DFT results

Within r²SCAN, Mo2AsP [Imm2] is found to have an electronic density of states near the Fermi level (within about 0.2 eV) of 0.628 states/eV per atom, a ⟨v_F⟩ of 3.676 10⁵ m/s, a ħω_p (directional average) of 4.150 eV and a direction-averaged resistivity scaling figure of merit (ρ_0λ) of 12.16 10⁻¹⁶ Ω m².